Simulation summary

low-density amorphous InGaZnO$_4$ (5.24 g/cm³), mean spectrum of 8 random O atoms, defect-free, quenched sample 1, 1 eV broadening, energy scale calibrated to ZnO's measured peak / LAK with a full core hole on r2SCAN geometries (remark: not checked against measurements; a learned potential made the glass) / X-ray absorption cross-section σ at O K-edge peak 1 of 2: 0.90 Mb / absolute height of the 2nd of 2 peaks in the oxygen K-edge absorption spectrum: 0.59 Mb